* Ta3Nb3Si4 (Amm2), -1.6% biaxial strain in the (001) plane: PET-OMat-S (machine-learned potential) ΔE vs. the undeformed cell 8.769 meV/atom, mean in-plane stress σ∥ (positive = tensile) -5.600 GPa
* GaAl2Sb3 (Imm2), +2% uniaxial strain along [010], other dimensions held: DFT-PBE mh* (harmonic average over directions) 0.094 m_e, ΔE vs. the undeformed cell 3.249 meV/atom, tension-positive uniaxial stress 1.733 GPa
* InGaPAs (R3m): GFN1-xTB (tight binding) lowest optical-branch frequency at the BZ center (negative for an imaginary mode) 34.79 cm^-1
* Mg2Cu3O5 (I-4m2): MACE-MPA-0 (machine-learned potential) (remark: without LO-TO splitting) highest-frequency Γ mode without LO–TO splitting 507 cm^-1
* GeTiO4 (P-421m), -1.6% biaxial strain in the (001) plane: DFT-PBE mean atomic volume 10.0 A^3/atom
* WVSi4 (I41/amd): MACE-MPA-0 (machine-learned potential) bulk modulus K 236 GPa
* NbTiSi4 (C2/m): MACE-MPA-0 (machine-learned potential) lowest optical-branch frequency at the BZ center (negative for an imaginary mode) 112.3 cm^-1
* SnGeTe2 (R-3m), +1.6% biaxial strain in the (0001) plane: DFT (r2SCAN) theoretical direct band gap 0.323 eV
* Zr2GeSiO8 (Pmmm): DFT (LDA) theoretical direct band gap 0.805 eV
* PdNiSi2 (Pmn21), +0.5% uniaxial strain along [001]: MACE-MPA-0 (machine-learned potential) ΔE vs. the undeformed cell 0.150 meV/atom, tension-positive uniaxial stress 0.711 GPa
* Ca3Hf3Si2C2 (P-4m2): PET-MAD-S 1.6 (machine-learned potential) bulk modulus K 97 GPa
* MoSeTe, nanosheet, +2.4% biaxial strain in its plane: DFT-PBEsol theoretical Eg 1.13 eV
* B11 ZrAg (P4/nmm): AM05 theoretical Eg 0.00 eV
* TiTaCo3Al3 (P-4m2): PET-OMat-S (machine-learned potential) VRH shear modulus G 58.26 GPa, Young's modulus E in the Hill approximation 154.6 GPa, elastic tensor component C11 186.9 GPa, elastic tensor component C12 128.5 GPa, elastic tensor component C13 124.2 GPa, elastic tensor component C33 209.6 GPa
* Sn2Si3CGe4 (Imm2), +2% biaxial strain in the (001) plane, other dimensions held: DFT-PBEsol density of states within about 0.2 eV of the Fermi energy 0.112 states/eV per atom, ΔE vs. the undeformed cell 8.982 meV/atom, mean in-plane stress σ∥ (positive = tensile) 3.330 GPa
* W3MoSe6Te2 (Pm), -2.4% biaxial strain in the (001) plane: PBE+D3(BJ) longest Se bond length in the first coordination shell 2.531 Å, lattice strain Δd/d0 of the (001) planes 1.040 %